First-principles data

| Compound | Symmetry | Case | Method | Result | experiment |
|---|---|---|---|---|---|
| LaRhIn4 | Cmcm, no. 63 | - | r²SCAN | formation energy -0.6 eV/atom | - |
| Ba2Zn3Al | Fmmm, no. 69 | - | r²SCAN | formation energy -0.2 eV/atom | - |
| η-Hf3N2 | R-3m | - | r²SCAN | shear modulus 151 GPa; Young's modulus 370 GPa; Poisson ratio 0.22; density 13.5 g/cm³; hydrostatic bulk modulus 223 GPa; universal anisotropy index 0.14 | - |
| Pt3TeO8 | P6_3mc, no. 186 | - | r²SCAN | bulk modulus 86 GPa | - |
| La4RhPtAu2 | P2/m, no. 10 | - | r²SCAN | permittivity at 633 nm (ε1) -18; permittivity at 633 nm (ε2) 15 | - |
| Ba2FeUS5 | Cmc2_1, no. 36 | - | r2SCAN+rVV10 | sizes of spin moments (with spin-orbit coupling, Fe) 3.20 μB; sizes of spin moments (with spin-orbit coupling, U) 1.71 μB | - |
| MnSb2S4 | Pnma, no. 62 | - | HSE | calculated least direct gap 1.80 eV; calculated band gap with spin-orbit coupling 1.61 eV | MnSb2S4 (phase not stated): band gap 1.0 eV (600 to 750 K, thermal gap, electrical conductivity) |
| Rb3AgHg2Cl9 | P-3m1, no. 164 | - | r2SCAN+rVV10 | formation energy -1.4 eV/atom | - |
| Ba3(BO3)2 | C2/m | - | r2SCAN shifted to the HSE06 gap | onset of direct absorption at 1 per μm 5.70 eV; calculated onset above band gap 1.09 eV; onset of direct absorption at 10 per μm 6.74 eV; direct absorption at 589 nm 0.00 per μm; efficiency of an ideal solar cell 0.5 μm thick by direct absorption 0.0 % | - |
| CaPtAg | Cmcm, no. 63 | - | r²SCAN | resistivity times mean free path along worst axis 26.8 ×10⁻¹⁶ Ω m² | - |
| Sc4Hf4Zr | C2/m | - | r²SCAN | absorption of a small sphere in water (400 to 700 nm) 15 μm²/μm³; absorption of a small sphere in water (700 to 1350 nm) 4.9 μm²/μm³ | - |
| Ti5Zn | Cmmm, no. 65 | - | r²SCAN | formation energy -0.1 eV/atom | - |
| LiNbCoAl | F-43m, no. 216 | - | r²SCAN | mean electron effective mass 0.34 m_e | - |
| V9Cu | Cmmm, no. 65 | - | r²SCAN | field gradient Vzz (Cu) 2.77 ×10²¹ V/m²; field gradient's asymmetry (Cu) 0.93; quadrupole coupling size (Cu) 14.8 MHz; highest NQR line (Cu) 8.38 MHz | - |
| Sr2CoNpO6 | P2_1/c, no. 14 | - | r2SCAN+U | formation energy -3.0 eV/atom | - |
| RbPaVO4 | Imma | - | HSE | sizes of the largest moments within atomic spheres (V) 2.27 μB | - |
| MoRh2Zn | P4/mmm, no. 123 | - | r²SCAN | mean interband ε2 from 800 to 2500 nm 36 | - |
| Y2MgS4 | Pnma, no. 62 | - | r²SCAN | calculated band gap 2.9 eV | Y2MgS4 (monoclinic): band gap 2.38 eV |
| Sr3Pd4Ge2 | C2/m | - | r²SCAN | shear modulus 16.7 GPa; Young's modulus 45.5 GPa; Poisson ratio 0.36; density 6.50 g/cm³; hydrostatic bulk modulus 54.9 GPa; universal anisotropy index 1.6 | - |
| GdY2Cu3In3 | Amm2, no. 38 | Gd-155 Mossbauer data | r²SCAN | isomer shift against a source in SmPd3 (Gd) 0.38 mm/s; quadrupole coupling (Gd) -2.09 mm/s; field gradient Vzz (Gd) -4.74 ×10²¹ V/m²; field gradient's asymmetry (Gd) 0.82 | - |
| Ba6Ru3O12Cl2 | P-3m1, no. 164 | - | r²SCAN | bulk over shear modulus 2.45; longitudinal sound speed 4.21 km/s; transverse sound speed 2.17 km/s; mean sound speed 2.43 km/s; Debye temperature 269 K; minimum lattice thermal conductivity 0.66 W/(m K) | - |
| LaRhPdGa2 | P4/nmm, no. 129 | - | r²SCAN | field gradient Vzz (Pd) -2.71 ×10²¹ V/m²; field gradient's asymmetry (Pd) 0.00; quadrupole coupling size (Pd) 43.2 MHz; highest NQR line (Pd) 13.0 MHz | - |
| LiCe3SiS7 | P6_3, no. 173 | - | r2SCAN shifted to the HSE06 gap | onset of direct absorption at 1 per μm 2.93 eV; calculated onset above band gap 0.19 eV; onset of direct absorption at 10 per μm 4.50 eV; direct absorption at 589 nm 0.00 per μm; efficiency of an ideal solar cell 0.5 μm thick by direct absorption 4.0 % | - |
| C10H8FNO2S | P-1, no. 2 | - | r2SCAN+rVV10 | electron density of states mass 6.5 m_e; effective density of conduction states at 300 K 4.1e+20 per cm³; distance to the next conduction band 0.05 eV; hole mass 22 m_e; hole density of states mass 16 m_e; effective density of valence states at 300 K 1.7e+21 per cm³ | - |
| C18H13Br | P-1 | - | r2SCAN + spin-orbit coupling | valence spin splitting 0.00 meV; valence spin splitting coefficient α 0.00 eV Å; conduction spin splitting 0.00 meV; conduction spin splitting coefficient α 0.00 eV Å | - |
| BaCuO2(O2) | P-1, no. 2 | - | r²SCAN | elastic constant (C44) 22.8 GPa; elastic constant (C55) 20.5 GPa; elastic constant (C66) 28.6 GPa; elastic constant (C14) 1.9 GPa; elastic constant (C15) -1.0 GPa; elastic constant (C16) 11.1 GPa | - |
| Rh5Ir7 | C2/m, no. 12 | - | r²SCAN | states at Fermi level with spin-orbit coupling 1.06 per eV per atom; cohesive energy with spin-orbit coupling 5.92 eV/atom | - |
| PuRuAsH2 | Cmcm | - | r²SCAN | colour CIELAB (L*) 73; colour CIELAB (a*) -1; colour CIELAB (b*) 7; colour CIELAB (C*) 7 | - |
| V4ZnGeC2 | P-6m2, no. 187 | - | r²SCAN | elastic constant (C11) 328 GPa; elastic constant (C12) 96.6 GPa; elastic constant (C13) 121 GPa; elastic constant (C33) 294 GPa; elastic constant (C44) 124 GPa | - |
| Sc4NiRh2Ag | R-3m, no. 166 | - | r²SCAN | mean interband ε2 from 800 to 2500 nm 27 | - |
| pyrite-type CdSe2 | Pa-3, no. 205 | - | r2SCAN+rVV10 | bulk modulus 60 GPa | - |
| WCoNi2 | I-4m2, no. 119 | - | r²SCAN | states at the Fermi level per eV per atom of its element (W 5d) 0.60; states at the Fermi level per eV per atom of its element (Co 3d) 0.65; states at the Fermi level per eV per atom of its element (Ni 3d) 0.44 | - |